When the monocation [In(S2O3)(H2O)5]⁺ in water solution (octahedral, singlet, ligand bound by 1 S; ligand, in any protonation state: thiosulfate) is calculated with B3LYP-D4/C-PCM with no outer waters, the interatomic distance from In to the ligand's S donor atom is 2.487 Å, the minimum In–O(H2O) bond distance is 2.231 Å and the longest In–water bond distance is 2.254 Å.